At the r2SCAN+rVV10 level, the reaction H2O → OH* + H* (dissociative adsorption) on Ru(0001), with a quarter layer of O in hcp hollows (2×2) (1.01 nm² cell) shows a QTAIM (Bader) charge of the reacting Ru atom at the transition state of 0.26 e and a QTAIM (Bader) charge of the reacting H atom at the transition state of 0.64 e.